Simulation summary

1. the gas-phase dissociative electron attachment e⁻ + MoCl4(NEt2) → MoCl3(NEt2) + Cl⁻: ωB97M-V//ωB97X-D3(BJ) (remark: not checked against measurements) thermochemical threshold energy at 0 K -1.36 eV
2. gas-phase dissociative ionization e⁻ + ZnEtPh → ZnPh + C2H5⁺ + 2 e⁻: ωB97M-V//ωB97X-D3(BJ) (remark: not checked against measurements) thermochemical threshold energy at 0 K 10.88 eV
3. gas-phase electron–ClNO collision process yielding the NO⁺ fragment ion, a neutral Cl atom and 2 free electrons: PBE0-D3(BJ)//ωB97X-D3(BJ) (remark: not checked against measurements) thermochemical threshold energy at 0 K 11.24 eV
4. dipolar dissociation (DD) channel e⁻ + GeCl3(OAc) → Cl⁻ + [GeCl2(OAc)]⁺ + e⁻ (gas phase): ωB97M-V//ωB97X-D3(BJ) (remark: not checked against measurements) thermochemical threshold energy at 0 K 7.33 eV
5. gas-phase dissociative ionization e⁻ + Hf(NH2)(NMe2)3 → Hf(NMe2)3 + NH2⁺ + 2 e⁻: ωB97M-V//ωB97X-D3(BJ) (remark: not checked against measurements) thermochemical threshold energy at 0 K 15.79 eV
6. F⁻ production by DEA to gas-phase OsO3F with OsO3 as the neutral fragment: ωB97M-V//ωB97X-D3(BJ) (remark: not checked against measurements) thermochemical threshold energy at 0 K -0.75 eV
7. gas-phase dissociative electron attachment e⁻ + AlMe(SMe) → AlMe + SMe⁻: B2GP-PLYP-D3(BJ)//ωB97X-D3(BJ) (remark: not checked against measurements) thermochemical threshold energy at 0 K 0.62 eV
8. the gas-phase ion-pair formation e⁻ + Ge(NH2)4 → Ge(NH2)3⁺ + NH2⁻ + e⁻: ωB97M-V//ωB97X-D3(BJ) (remark: not checked against measurements) thermochemical threshold energy at 0 K 9.12 eV
9. gas-phase dissociative ionization e⁻ + RhCp(C2Me2) → Rh(C2Me2) + Cp⁺ + 2 e⁻, C2Me2: 2-butyne: r2SCAN-D4//ωB97X-D3(BJ) (remark: not checked against measurements) thermochemical threshold energy at 0 K 12.02 eV
10. the gas-phase ion-pair formation e⁻ + HfCp2Me → HfCpMe⁺ + Cp⁻ + e⁻: B2GP-PLYP-D3(BJ)//ωB97X-D3(BJ) (remark: not checked against measurements) thermochemical threshold energy at 0 K 9.04 eV
11. gas-phase dissociative ionization e⁻ + guan → (CH3)2NCNCH(CH3)2 + NiPr⁺ (rearranged) + 2 e⁻, parent molecule: the neutral radical of the N,N'-diisopropyl-2-dimethylamidoguanidinato ligand: r2SCAN-D4//ωB97X-D3(BJ) (remark: not checked against measurements) thermochemical threshold energy at 0 K 9.46 eV
12. gas-phase dissociative electron attachment e⁻ + AsH2Me → AsHMe + H⁻: CCSD(T)//ωB97X-D3(BJ) (remark: not checked against measurements) thermochemical threshold energy at 0 K 2.36 eV
13. gas-phase electron-impact dissociative ionization SiFClBrI + e⁻ → I⁺ + SiFClBr + 2e⁻: ωB97M-V//ωB97X-D3(BJ) (remark: not checked against measurements) thermochemical threshold energy at 0 K 13.46 eV
14. the gas-phase dissociative ionization e⁻ + Ni(C2H4)(CO)2 → Ni(CO)2 + C2H4⁺ + 2 e⁻: B2GP-PLYP-D3(BJ)//ωB97X-D3(BJ) (remark: not checked against measurements) thermochemical threshold energy at 0 K 11.84 eV
15. gas-phase dissociative electron attachment e⁻ + Ta(OMe)2 → Ta(OMe) + OCH3⁻: r2SCAN-D4//ωB97X-D3(BJ) (remark: not checked against measurements; a ground state's spin is unsure) thermochemical threshold energy at 0 K 4.15 eV
16. gas-phase dissociative electron attachment e⁻ + IrMeCl3 → IrCl3⁻ + CH3: PBE0-D3(BJ)//ωB97X-D3(BJ) (remark: not checked against measurements; a ground state's spin is unsure) thermochemical threshold energy at 0 K -1.01 eV
17. the gas-phase ion-pair formation e⁻ + InBr3(thf) → InBr3⁻ + THF⁺ + e⁻, thf: tetrahydrofuran: B2GP-PLYP-D3(BJ)//ωB97X-D3(BJ) (remark: not checked against measurements) thermochemical threshold energy at 0 K 8.08 eV
18. gas-phase dissociative electron attachment e⁻ + AlCl(OSiMe3) → AlCl⁻ + OSiMe3: PBE0-D3(BJ)//ωB97X-D3(BJ) (remark: not checked against measurements) thermochemical threshold energy at 0 K 3.38 eV
19. electron-impact ion-pair formation of Pb⁺ and F⁻ from gas-phase PbF: PBE0-D3(BJ)//ωB97X-D3(BJ) (remark: not checked against measurements) thermochemical threshold energy at 0 K 7.84 eV
20. gas-phase dissociative ionization e⁻ + Si(CH2tBu)(OMe)3 → Si(OMe)3 + CH2tBu⁺ (rearranged) + 2 e⁻: PBE0-D3(BJ)//ωB97X-D3(BJ) (remark: not checked against measurements) thermochemical threshold energy at 0 K 10.27 eV
21. gas-phase dissociative electron attachment e⁻ + Ru(MeCp)(NH2) → Ru(MeCp)⁻ + NH2: B2GP-PLYP-D3(BJ)//ωB97X-D3(BJ) (remark: not checked against measurements; a ground state's spin is unsure) thermochemical threshold energy at 0 K 3.57 eV
22. gas-phase electron–TeOCl2 collision process yielding the TeOCl⁺ fragment ion, a neutral Cl atom and 2 free electrons: PBE0-D3(BJ)//ωB97X-D3(BJ) (remark: not checked against measurements) thermochemical threshold energy at 0 K 11.86 eV
23. the gas-phase dissociative electron attachment e⁻ + W(OMe)3 → W(OMe)2⁻ + OCH3: r2SCAN-D4//ωB97X-D3(BJ) (remark: not checked against measurements) thermochemical threshold energy at 0 K 3.71 eV
24. gas-phase ion-pair formation e⁻ + BMeCl → BMe⁺ + Cl⁻ + e⁻: B2GP-PLYP-D3(BJ)//ωB97X-D3(BJ) (remark: not checked against measurements) thermochemical threshold energy at 0 K 9.22 eV